Computed values

| Compound | Symmetry | Functional | Heat of formation [eV per atom] |
|---|---|---|---|
| Mo2GaC MAX phase | - | DFT-r2SCAN | -0.13 |
| ScHf10N12 | P-31m | DFT-r2SCAN | -1.89 |